Simulation summary

| Formula | Symmetry | Theory | Remark | Formation energy [eV atom⁻¹] | experiment |
|---|---|---|---|---|---|
| SnS | Cmc2₁, #36 | LDA | doubtful: it includes the strain energy of another functional's geometry | -0.54 | SnS (Pnma): formation enthalpy = -100 kJ/mol (298 K) |
| Zn₃Sr₂BaO₆ | C2, #5 | r2SCAN | - | -2.28 | - |
| Zr₂HfCa₃N₆ | C2/m, #12 | vdW-DF3-opt2 | doubtful: it includes the strain energy of another functional's geometry | -1.80 | - |
| V₂CaSr₂O₈ | Cm, #8 | r2SCAN | - | -3.13 | - |
| Pd₂SrP₄ | I4/mmm, #139 | optB88-vdW | - | -0.61 | - |
| Ta₂PtS₄Se₂ | C2/m, #12 | LDA | - | -1.01 | - |
| Mn₂V₆Ti | C2/m, #12 | PBEsol | - | -0.16 | - |
| La2Y3PdPt | P-1 | PBEsol | - | -0.61 | - |
| Al₃In₂P₃Sb₂ | R3m, #160 | PET-OMAD-S (machine-learned potential) | - | -0.20 | - |
| SrBaB₂F₁₀ | Imm2, #44 | r2SCAN | - | -3.60 | - |
| Cu₄Pt₅ | I4/mmm, #139 | LDA | doubtful: it includes the strain energy of another functional's geometry | -0.04 | - |
| InRh₃Mg₂ | Cmmm, #65 | PET-OMat-S (machine-learned potential) | - | -0.49 | - |